Au2Rb5CsBr4 (C2/m), -1.5% biaxial strain in the (001) plane, other dimensions held / BEEF-vdW / total energy per atom referenced to zero strain 1.776 meV atom⁻¹ / average in-plane normal stress (+ tensile, − compressive) -0.369 GPa
sodium peroxide (P-6m2) / HSE / calculated smallest valence-to-conduction band gap at the same k-point 3.835 eV
francium astatide (Pm-3m) / r2SCAN+D3(BJ)-ATM / volume per atom 53.6 Å3/atom
kesterite-type copper zinc tin sulfide, +2% uniaxial strain along [001] / GW (G0W0@r2SCAN) / calculated smallest valence-to-conduction band gap at the same k-point 0.854 eV